DFT results

1. amorphous InGaZnO4 quenched at 270 K/ps, 22 O atoms (those within 4 Å of the defect) at an O vacancy holding two H (charge 0; as two H on metals; the missing O was bonded to 2 In, 1 Ga and 1 Zn; nearest metals Ga at 1.8 Å, In at 2.2 Å, In at 2.3 Å, Zn at 2.3 Å and In at 3.6 Å): DFT-r2SCAN (remark: not checked against measurements; a learned potential made the glass) mean initial-state O 1s binding-energy shift (relative to the same atoms without the defect) 0.06 eV